With transition-state theory on r²SCAN+rVV10, we obtain for the reaction OH* + BuSH → SBu* + H2O (BuSH = butanethiol) on non-crystalline HfO2 with 6.7 surface OH groups per square nanometer (1.19 nm² surface unit cell, gas-phase pressure of 10 Pa) (remark: this method missed its lab check on sticking probabilities; one patch of a glass that a learned potential made) a log10 of net reaction events per site per second at 150 °C, disregarding competing reactions of 2.8, a log10 of net reaction events per site per second at 250 °C, disregarding competing reactions of 2.7, a log10 of net reaction events per site per second at 350 °C, disregarding competing reactions of 2.5 and a log10 of net reaction events per site per second at 450 °C, disregarding competing reactions of 2.3.